rev-vdW-DF2 run on Fe2AsI (R3m), at 3 GPa finished: DOS within ~0.2 eV of EF = 0.910 states/eV per atom, average electron speed at the Fermi level = 1.630 10⁵ m/s, spin polarisation near the Fermi level = 47.71 %, maximum site-projected spin moment = 1.956 μ_B
QSGW run on GeSiO4 (I41md), +3% biaxial strain in the (001) plane finished: computed smallest valence-to-conduction band gap at the same k-point = 6.813 eV
r2SCAN run on K2ZrTaO6 (Fm-3m, no. 225), (001)-plane biaxial strain: +0.75% finished: DOS within ~0.2 eV of EF = 0.527 states/eV per atom, strain energy = 1.955 meV atom⁻¹, ⟨σ∥⟩ (tension positive) = 2.956 GPa
WC run on RbLiAgF6 (P-31c) (remark: doubtful: the average over energy may be far from the value at the Fermi level itself, and can even change the other way) finished: DOS within ~0.4 eV of EF = 0.605 states/eV per atom
evGW0@r2SCAN run on NiNb2O6 (P42/mnm, no. 136) finished: computed bandgap energy = 3.47 eV [observed: NiNb2O6 (columbite-type orthorhombic, Pbcn): band gap 2.2 eV]
PET-OMat-S (machine-learned potential) run on CsRbCa2Sb2 (P4mm, no. 99) (remark: without LO-TO splitting) finished: ω_max(Γ) = 185 cm⁻¹
r2SCAN run on CsTlZn2P2 (P-3m1, no. 164) finished: orientationally averaged effective hole mass (harmonic average) = 0.225 m_0, arithmetic mean of the Voigt and Reuss shear moduli = 27.33 GPa, polycrystalline Young's modulus (Hill) = 67.78 GPa, single-crystal elastic constant C11 = 110.9 GPa, single-crystal elastic constant C12 = 36.00 GPa
PBEsol run on Zr3Pd4As4 (I-42m, no. 121) finished: orientationally averaged effective hole mass (harmonic average) = 0.364 m_0
MVS run on chalcopyrite CuGaSe2, (110)-plane biaxial strain: +1.6% finished: 50th-percentile optical transition energy = 5.485 eV
PBEsol run on Hf2Ni4ZnGa (P-3m1), -0.8% uniaxial strain along [1-100] finished: DOS within ~0.2 eV of EF = 0.634 states/eV per atom, strain energy = 0.497 meV atom⁻¹, uniaxial stress σ (positive in tension) = -1.350 GPa
r2SCAN run on Ni3Ir2Co5 (P3m1, no. 156), lattice parameters set to Ru3Ir2Co5 values finished: total magnetic moment per atom = 1.32 μB/atom
r2SCAN+D4 run on C20H18 (C2, no. 5) finished: effective mass of electrons = 3.15 m_0
PBEsol run on YHfGe (P4/nmm, no. 129) finished: average volume per atom = 22.1 A^3/atom
PBEsol run on Ti2Ru (P-3m1, no. 164) finished: total magnetic moment per atom = 0.25 μB/atom
HSE06 run on Li2TiN2 (P-3m1) finished: computed smallest valence-to-conduction band gap at the same k-point = 2.610 eV
r2SCAN-L run on NbAu6Ag (C2/m), -3.6% uniaxial strain along [001], other dimensions held finished: DOS within ~0.2 eV of EF = 0.456 states/eV per atom
r2SCAN+rVV10 run on SnGeSSe (P21/m), -2% biaxial strain in the (001) plane finished: average volume per atom = 23.6 A^3/atom
TM run on SrPbMgH6 (P3m1, no. 156), shear strain of +1.2% between the [0001] and [1-100] directions finished: 50th-percentile optical transition energy = 4.478 eV
r2SCAN run on K2NaYb3S6 (C2/m, no. 12) (remark: doubtful) finished: length of lattice vector a = 6.908 Å, unit-cell parameter b = 11.96 Å, mean NN distance = 2.810 Å
PBEsol run on HfCu6Sb (P4/mmm, no. 123) finished: ΔHf = 0.02 eV atom⁻¹
r2SCAN run on Sn4HgSeTe4 (I4mm, no. 107), shear strain of +1.5% between the [110] and [001] directions finished: DOS within ~0.2 eV of EF = 0.256 states/eV per atom, strain energy = -2.755 meV atom⁻¹, shear stress σs = -0.105 GPa
MACE-MPA-0 (machine-learned potential) run on VGaO3 (P63/mmc, no. 194) (remark: without LO-TO splitting) finished: ω_max(Γ) = 577 cm⁻¹
HSE06+D3 run on C22H10Cl4N2 (P-1) finished: longest C bond length in the first coordination shell = 1.434 Å
SevenNet-0 (machine-learned potential) run on HgSnSe (R3m, no. 160) (remark: without LO-TO splitting) finished: ω_max(Γ) = 206 cm⁻¹